Computed values

Q: What does r2SCAN+rVV10 give for Pr6RuBr10 (P-1, #2) (remark: 4f levels left out)?
A: The E_above_hull is 0.0 meV/atom, the D_calc is 4.99 g cm⁻³ and the μ_net without 4f moments is 0.00 μB per formula unit.

Task: estimate the r2SCAN+rVV10 result for Nb3VTe8 (R-3m, #166).
Answer: overall nucleus-to-nucleus thickness of the 2D sheet 3.65 angstrom, single-layer strain on separation from the parent crystal 0.0 %, interlayer d-spacing of the bulk 7.05 angstrom and shortest distance between atoms in adjacent layers 4.02 angstrom

Task: estimate the r2SCAN with HSE06 band edges result for Te on N's site in Li8N2Te (I41md) (remark: further charges may be stable).
Answer: E(+/0) - E_VBM 3.36 eV and E_CBM - E(+/0) 0.03 eV

Q: What does HSE06 hybrid DFT give for a native vanadium interstitial in columbite-type ZnV2O6 (remark: further charges may be stable)?
A: The E(5+/4+) - E_VBM is 1.64 eV, the E_CBM - E(5+/4+) is 1.86 eV, the E(4+/2+) - E_VBM is 2.22 eV, the E_CBM - E(4+/2+) is 1.29 eV, the E(2+/−) - E_VBM is 2.34 eV and the E_CBM - E(2+/−) is 1.16 eV.